Crystal	Symmetry	System	Method	Result	experiment
ordered Mg₀.₅Zn₀.₅O	No. 156	-	DFT-LDA	structural energy difference relative to the Cm form 0.77 meV atom⁻¹	-
ordered In₂S₂.₅Se₀.₅	No. 5	biaxially strained by +0.8% in the (010) plane	SevenNet-0+D3(BJ) (machine-learned potential)	volume 22.9 Å3/atom	-
Mo₂WTaC₄	No. 187	uniaxial strain ε = +1.5% along [1-100]	DFT (PBEsol)	volume 12.1 Å3/atom	-
Pt₂Hf₂Se₃S₅	-	2D form, +3% in-plane biaxial strain	r2SCAN+rVV10	EA 4.76 eV	-
FeCr2S2Se2	C2/m	+1.6% biaxial strain in the (001) plane	vdW-DF-C09	DOS within ~0.2 eV of E_F 0.543 states/eV per atom; spin polarization P close to the Fermi level 86.86 %; largest local spin magnetic moment μ_spin 3.053 μ_B	-
ScMn6Sn3Si3	P-6m2	+1.2% biaxial strain in the (0001) plane	DFT (PBEsol)	volume 15.0 Å3/atom	-
ZrHfN	No. 65	biaxially strained by -2.4% in the (100) plane	MACE-MPA-0 (machine-learned potential)	E(ε) − E(0) 21.97 meV atom⁻¹; average in-plane normal stress (+ tensile, − compressive) -9.711 GPa	-
ordered CaSe₀.₅Te₀.₅	No. 166	-	DFT (PBE)	a-axis length 4.365 Å; cell length c 21.48 Å; mass density 4.031 g cm⁻³; mean nearest-neighbor separation 3.059 Å; shortest Ca–neighbor distance in the first coordination shell 3.025 Å; maximum first-shell bond length around calcium 3.160 Å	-
ZrCdCSe	No. 156	uniaxial strain ε = +1% along [0001]	SevenNet-l3i5 (machine-learned potential)	lowest Γ-point phonon frequency excluding acoustic modes (imaginary reported as negative) 69.49 1/cm	-
ZnCd₂Te₃	No. 8	uniaxial strain ε = +1% along [001]	BLYP+D3	calculated band gap 0.56 eV	-
Zn₂MnLa	No. 123	uniaxial strain ε = -2% along [100]	DFT-LDA	total magnetic moment per atom 0.84 μB/atom	-
Cu2S	Pn-3m	-	DFT (PBEsol)	calculated min. direct gap 1.338 eV	Cu2S (γ): smallest direct gap 1.7 eV (film, 300 K, transmission and reflection)